DFT results

We ran PET-OMat-S (machine-learned potential) on Ti3Pb5 (Pmmm, orthorhombic) and found that its Voigt–Reuss–Hill shear modulus is 13.83 GPa, its E_VRH is 38.53 GPa, its isotropic Poisson ratio (VRH) is 0.393, its vL (polycrystal) is 2.806 km/s, its transverse acoustic velocity vT in polycrystalline form is 1.177 km/s and its elastic-constant Debye temperature TD is 136.4 K.
When Ag2PbTe3 (Cmc21) is calculated with SevenNet-0 (machine-learned potential), the Voigt–Reuss–Hill shear modulus is 3.14 GPa, the E_VRH is 9.12 GPa, the isotropic Poisson ratio (VRH) is 0.451, the vL (polycrystal) is 2.395 km/s, the transverse acoustic velocity vT in polycrystalline form is 0.717 km/s and the elastic-constant Debye temperature TD is 73.34 K.